DFT results

Cu2CdSiSe4 in I-4; PBEsol; a-axis lattice constant: 5.607 Å; cell parameter along the c axis: 11.24 Å; mass density: 5.482 g/cm^3; mean distance to the closest neighbouring atom: 2.379 Å; shortest bond length from Cu to its first coordination sphere: 2.381 Å; maximum first-shell bond length around copper: 2.423 Å
cesium hexafluorogermanate in Fm-3m; PBEsol; a-axis lattice constant: 8.946 Å; mass density: 4.197 g/cm^3; mean distance to the closest neighbouring atom: 2.125 Å [experiment: a = 9.01 Å (K2PtCl6 type (J1_1)), density 4.1 g/cm³ (I1_1)]